DFT results

PET-OMAD-S (machine-learned potential) predicts that Pt₃Pd₃Ge₂Si (P6̄) has a lowest zone-center optical phonon frequency (negative if imaginary) of 45.12 cm^-1.
HSE06 predicts that orthorhombic cesium lead tribromide (Pnma) (+0.8% uniaxial strain along [010]) has a calculated E_gap of 3.68 eV.